Simulation summary

PBE+D3(BJ) run on WSTe, sheet, two layers, turned 180°, S over W (remark: doubtful: the gap is so narrow that the bands may be crossed or inverted) finished: calculated direct gap E_g,dir = 0.549 eV